* NaCu4Cd2ZnGa4 (201) surface (space group P4/mbm): r2SCAN meta-GGA electron work function 3.76 eV